DFT results

Within r2SCAN, CaZr2F10 (space group C2/c) is found to have an elastic constant (C44) of 13.4 GPa, an elastic constant (C55) of 63.5 GPa, an elastic constant (C66) of 17.0 GPa, an elastic constant (C15) of -6.7 GPa, an elastic constant (C25) of 15.2 GPa and an elastic constant (C35) of -11.9 GPa.
Within r2SCAN+rVV10 shifted to the HSE06 gap, CsAg2InCl6 (space group R3) is found to have an onset of direct absorption at 1 per μm of 3.76 eV, a calculated onset above band gap of 0.69 eV, an onset of direct absorption at 10 per μm of 4.56 eV, a direct absorption at 589 nm of 0.00 per μm and an efficiency of an ideal solar cell 0.5 μm thick by direct absorption of 0.8 %.
Within r2SCAN, Sc3Ag2Zn7 (space group R-3m) is found to have a reflectance (450 nm) of 41 %, a reflectance (550 nm) of 44 %, a reflectance (633 nm) of 58 % and a reflectance (650 nm) of 61 %.
Within r2SCAN, Y2Sc6Zr (space group P-62m) is found to have a magnetisation of 0.002 T and a spin polarisation at Fermi level of 14 %.
La4RhO7 (space group C2/m) was studied in r2SCAN, where its shear modulus equals 53.1 GPa, its Young's modulus equals 140 GPa, its Poisson ratio equals 0.32, its density equals 6.89 g/cm³, its hydrostatic bulk modulus equals 119 GPa and its universal anisotropy index equals 1.2.
Within r2SCAN, CaRh4O8 (space group R-3m) is found to have an elastic constant (C11) of 301 GPa, an elastic constant (C12) of 98.9 GPa, an elastic constant (C13) of 41.2 GPa, an elastic constant (C33) of 79.5 GPa, an elastic constant (C44) of 28.8 GPa and an elastic constant (C14) of -8.9 GPa.
Within r2SCAN, NiPt3B2 (space group C2/m) is found to have an electrons per atom (filled shells, Ni 3d) of 8.8, a band centre from the Fermi level (filled shells, Ni 3d) of -2.31 eV, an electrons per atom (filled shells, Pt 5d) of 8.8, a band centre from the Fermi level (filled shells, Pt 5d) of -4.11 eV, an electrons per atom (filled shells, B 2p) of 2.5 and a band centre from the Fermi level (filled shells, B 2p) of -5.53 eV.
BaCuTaS4 (space group P2_1/m) was studied in r2SCAN+rVV10 shifted to the HSE06 gap, where its refractive index at long wavelengths equals 2.46, its electronic permittivity equals 6.06, its refractive index at 589 nm equals 2.66, its birefringence at long wavelengths equals 0.209, its birefringence at 589 nm equals 0.257 and its onset of direct absorption at 1 per μm equals 2.66 eV.
Within HSE06, Cs4IO5 (space group I4) is found to have a sizes of the largest moments within atomic spheres (O) of 0.17 μB.
CsBe2P3O10 (space group C2/c) was studied in r2SCAN shifted to the HSE06 gap, where its refractive index at long wavelengths equals 1.54, its electronic permittivity equals 2.37, its refractive index at 589 nm equals 1.55, its birefringence at long wavelengths equals 0.005, its birefringence at 589 nm equals 0.005 and its Abbe number equals 89.
CaMgPt2P2 (space group Pmc21) was studied in r2SCAN, where its resistivity times mean free path along worst axis equals 108 ×10⁻¹⁶ Ω m².
Na4Ca2SnP4 (space group Cc) was studied in r2SCAN+rVV10, where its electron mass (at 2° from the normal to the bc plane) equals 0.29 m_e, its electron mass (along b) equals 0.30 m_e and its electron mass (at 2° from c) equals 0.46 m_e.
In2AsP (space group P-4m2) was studied in r2SCAN+rVV10, where its mean electron effective mass equals 0.05 m_e.
ScNiPdSi3 (space group I4/mmm) was studied in r2SCAN, where its permittivity at 633 nm (ε1) equals 3.7 and its permittivity at 633 nm (ε2) equals 20.
Within r2SCAN, V12NiSn3 (space group Pmmm) is found to have a calculated band gap of 0.00 eV.
Lu2SiO5 (space group P21/c) was studied in r2SCAN, where its field gradient Vzz (Si) equals 2.87 ×10²¹ V/m² and its field gradient's asymmetry (Si) equals 0.86.
Within r2SCAN, FeCoAs (space group P-62m) is found to have a states at the Fermi level per eV per atom of its element (Fe 3d) of 0.39, a states at the Fermi level per eV per atom of its element (Co 3d) of 0.34, a states at the Fermi level per eV per atom of its element (As 4s) of 0.011 and a states at the Fermi level per eV per atom of its element (As 4p) of 0.057.
Mo3Rh6Pt (space group P21/m) was studied in r2SCAN, where its states at Fermi level with spin-orbit coupling equals 0.82 per eV per atom.
Hf2NiSi3 (space group Fmmm) was studied in r2SCAN, where its permittivity at 633 nm (ε1) equals 10 and its permittivity at 633 nm (ε2) equals 21.
YCu2Sb2O4Se2 (space group I4/mmm) was studied in r2SCAN+rVV10, where its states at the Fermi level per eV per atom of its element (Y 4d) equals 0.012, its states at the Fermi level per eV per atom of its element (Cu 3d) equals 0.32, its states at the Fermi level per eV per atom of its element (Sb 5s) equals 0.033, its states at the Fermi level per eV per atom of its element (Sb 5p) equals 0.048, its states at the Fermi level per eV per atom of its element (O 2p) equals 0.014 and its states at the Fermi level per eV per atom of its element (Se 4p) equals 0.53.
SmMoO4F (space group P2_1/c) was studied in r2SCAN, where its elastic constant (C44) equals 29.8 GPa, its elastic constant (C55) equals 40.1 GPa, its elastic constant (C66) equals 34.6 GPa, its elastic constant (C15) equals -3.9 GPa, its elastic constant (C25) equals 4.0 GPa and its elastic constant (C35) equals -13.4 GPa.
Within r2SCAN+U, Li5Ni4FeO10 (space group C2/m) is found to have a hole mass (along a) of 0.63 m_e and a hole mass (along b) of 2.7 m_e.
Within r2SCAN, RhPd2AgIn4 (space group R-3m) is found to have an interband ε2 (3 eV) of 10 and an interband ε2 (5 eV) of 7.9.
Zn5Ga2Al (space group Pbam) was studied in r2SCAN, where its unscreened plasma energy of free electrons equals 10.82 eV, its least unscreened plasma energy over polarisations equals 10.34 eV, its lowest plasmon equals 13.54 eV, its plasmonic quality −ε1/ε2 at 633 nm equals 0.99, its sunlight absorbed by an opaque piece equals 11 % and its daylight through a 10 nm film equals 9 %.
Within r2SCAN, Ac2SeSF2 (space group P-3m1) is found to have an electron mass (in the ab plane) of 0.42 m_e and an electron mass (along c) of 0.39 m_e.
Within r2SCAN, HgCo(SCN)4 (space group I-4) is found to have a formation energy of 0.16 eV/atom.
Within r2SCAN+U, SrNpIrO6 (space group P-31c) is found to have an electrons per atom (filled shells, O 2p) of 4.7 and a band centre from the valence band top (filled shells, O 2p) of -3.70 eV.
Hf5Pd9P7 (space group Amm2) was studied in r2SCAN, where its reflectance (450 nm) equals 43 %, its reflectance (550 nm) equals 47 %, its reflectance (633 nm) equals 50 % and its reflectance (650 nm) equals 50 %.
Co2P2O7 (space group C2/c) was studied in r2SCAN+U, where its mean Bader charge (Co) equals 1.49 e, its mean Bader charge (P) equals 3.90 e and its mean Bader charge (O) equals -1.54 e.
Within r2SCAN, CuNbSe2 (space group P6_3mc) is found to have a mean Bader basin volume (Cu) of 14.2 Å³, a mean Bader basin volume (Nb) of 15.0 Å³ and a mean Bader basin volume (Se) of 23.1 Å³.
Bi2NiRhO8 (space group P2/m) was studied in HSE06, where its sizes of the largest moments within atomic spheres (Ni) equals 1.68 μB and its sizes of the largest moments within atomic spheres (Rh) equals 0.58 μB.
LaRu3Ga2 (space group P6/mmm) was studied in r2SCAN, where its mean Bader charge (La) equals 1.55 e, its mean Bader charge (Ru) equals -0.58 e and its mean Bader charge (Ga) equals 0.10 e.